Simulation summary

Experiment gives FeOF (rutile, P42/mnm) a density of 4.55 g/cm³ (single crystal, X-ray density, X-ray cell).
Q: What does r2SCAN+U give for FeOF in P2/m, #10?
A: The volumetric mass density is 4.60 g/cc and the ΔE vs. competing phases is 21 meV per atom.

Q: What does DFT (r2SCAN) give for TaNi4IrBi2 in P4/mmm?
A: The volumetric mass density is 10.85 g/cc, the ΔE vs. competing phases is 44 meV per atom, the atomization energy per atom is 4.99 eV per atom and the electronic DOS g(E_F) is 0.38 per eV per atom.